At the PBE level, a neutral Pt_Si center (6-fold site) in Pt2Si3 (P6_3/mmc) (30-atom supercell, Si-rich conditions) (remark: doubtful: it includes the strain energy of another functional's geometry) shows a defect formation enthalpy ΔHf of 1.34 eV.
According to LAK, a neutral Vac_Si center (site 11 of 11) in GeSi11 (Cm) (36-atom supercell, Ge-rich conditions) (remark: doubtful: it includes the strain energy of another functional's geometry) has a defect formation enthalpy ΔHf of 4.12 eV.
At the r2SCAN level, a neutral Ti_Hf center (site 2 of 2) in Hf2TiCN2 (Imm2) (relative to the pure elements, supercell of 30 atoms) (remark: doubtful: it includes the strain energy of another functional's geometry) shows a defect formation enthalpy ΔHf of 0.22 eV.
At the r2SCAN level, a neutral Ge vacancy (site 4 of 5) in SiGe5N8 (Pm) (28-atom cell, from the pure elements) (remark: doubtful: it includes the strain energy of another functional's geometry) shows a defect formation enthalpy ΔHf of 9.38 eV.
At the WC level, a neutral Vac_Ta center (site 4 of 4) in Ta4C3 (R3m) (28-atom supercell, C-rich conditions) (remark: doubtful: it includes the strain energy of another functional's geometry) shows a defect formation enthalpy ΔHf of 4.41 eV.
At the PBEsol level, a neutral Vac_S center (site 4 of 6) in Cd5ZnS6 (P3m1) (relative to the pure elements, supercell of 48 atoms) shows a defect formation enthalpy ΔHf of 3.16 eV.
At the r²SCAN+SOC level, a neutral Vac_Nb center (site 2 of 2) in ordered Ta0.4Nb0.6N (P-6m2) (relative to the pure elements, supercell of 40 atoms) (remark: doubtful: it includes the strain energy of another functional's geometry) shows a defect formation enthalpy ΔHf of 3.97 eV.
According to PBE, a neutral Mn vacancy in MnB2 (P6/mmm) (24-atom cell, Mn-rich) (remark: not the ground state) has a defect formation enthalpy ΔHf of 1.10 eV.
According to r²SCAN+rVV10, a neutral S-on-Te antisite in WMoS3Te (P3m1) (24-atom cell, from the pure elements) (remark: doubtful: it includes the strain energy of another functional's geometry) has a defect formation enthalpy ΔHf of -1.67 eV.
At the PET-OMat-S (machine-learned potential) level, a neutral Si_i center in Ge2Si (P3m1) (36-atom supercell, Si-rich conditions) shows a defect formation enthalpy ΔHf of 3.19 eV.
At the MACE-MPA-0 (machine-learned potential) level, a neutral O vacancy (site 1 of 2) in Mg2ZnO3 (C2/m) (36-atom cell, from the pure elements) shows a defect formation enthalpy ΔHf of 6.13 eV.
At the PET-OMat-S (machine-learned potential) level, a neutral Vac_Al center (6-fold site) in CuAl5S8 (F-43m) (relative to the pure elements, supercell of 28 atoms) shows a defect formation enthalpy ΔHf of 4.93 eV.